Compound, Symmetry, System, Theory, Remark, Work function [eV], expt.
V3Ag2, I4/mmm, "(110) surface, 6.4 Å film", HISS, -, 4.26, -
MoMnAs, F-43m, "(110)-oriented surface, slab thickness = 5.9 Å", r²SCAN, doubtful, 4.34, -
GdFe2B2, I4/mmm, "(101)-oriented surface, slab thickness = 13.4 Å", r²SCAN, -, 4.55, -
TiTa5W6, Immm, "(001)-oriented surface, slab thickness = 20.3 Å", vdW-DF3-opt2, -, 5.01, -
Sc3MnC3, Cmcm, "(001)-oriented surface, slab thickness = 9.3 Å", r²SCAN, -, 3.63, -
Mg2ZnSi, Amm2, "(010)-oriented surface, slab thickness = 7.8 Å", HISS, -, 4.18, -
Ag8Ge, -, "(100) film, ≈9 Å thick, Ag → Li substitution at the outermost Ag sites", PBEsol, -, 3.06, -
hcp Al, P63/mmc, "(10-11) surface, 6.5 Å film", HSE06, -, 4.17, Al (Fm-3m): work function 4.25 eV
TaCo5, Cmmm, "(100) surface, 5.3 Å film", LDA, -, 4.54, -
PtPd5, P-6m2, "(11-20)-oriented surface, slab thickness = 4.1 Å", PBEsol, -, 4.91, -
NbCuSn, Pnma, "(010)-oriented surface, slab thickness = 5.8 Å", r²SCAN+D3(BJ)-ATM, -, 4.62, -
Rh3Ni4, I4/mmm, "(001)-oriented surface, slab thickness = 12.2 Å", r²SCAN+rVV10, -, 5.15, -